Computed values

Within PW91, Ru2Ge3 in P-4c2 (+1.5% biaxial strain in the (001) plane) (remark: doubtful: the gap is so narrow that the bands may be inverted) is found to have a mh* (harmonic average over directions) of 0.310 m_e.

Within GLLB-SC, Si2GeO6 in C222, No. 21 ((001) in-plane biaxial strain of +1%) (remark: doubtful) is found to have a mh* (harmonic average over directions) of 3.430 m_e.